{"formula": "the reaction SiCl2I* → SiClI* + Cl* on Si-terminated tetragonal MoSi2(112)", "xc": "rev-vdW-DF2", "remark": "not checked against measurements", "ΔE of reaction with adsorbates at infinite separation [eV]": -0.39}
{"formula": "H-covered (000-1) face of 4H-SiC", "case": "reaction H* + H* → H2(g) (recombinative desorption) at two neighbouring top atoms (C-H and C-H), slab model with a 0.98 nm² lateral cell", "xc": "rev-vdW-DF2//r²SCAN+rVV10", "remark": "not checked against measurements; its electronic state is in doubt", "reaction energy to the adsorbed products, before desorption [eV]": 4.11, "E_des of the gaseous product [eV]": 0.07}